| formula | space group | case | functional | remark | result |
|---|---|---|---|---|---|
| Al3Cu2 | #164 | free-standing 2 nm thick (0001) film, 20 atomic layers, both faces Al-terminated and cut 0.95 Å above the next Cu layer, 300 K, current along [1-100] | DFT (r2SCAN) | not checked against measurements; magnetic here, unlike the bulk, perhaps spuriously; another spin state competes | conductance per unit width in the ballistic limit 15.1 G₀/nm; conductance per unit cross-section in the ballistic limit 0.587 ×10¹⁵ S/m²; ballistic conductance per unit area normalised by its bulk value 1.05; σ/σ_bulk in the constant relaxation time approximation with τ = τ_bulk 0.903; percentage of ballistic conductance carried by majority-spin electrons 53 % |
| WSi2 | #139 | free-standing 2.95 nm thick (110) film, 13 atomic layers, 300 K, current along [1-1-1] | DFT (r2SCAN) | not checked against measurements | conductance per unit width in the ballistic limit 8.49 G₀/nm; conductance per unit cross-section in the ballistic limit 0.223 ×10¹⁵ S/m²; ballistic conductance per unit area normalised by its bulk value 1.46; σ/σ_bulk in the constant relaxation time approximation with τ = τ_bulk 0.814 |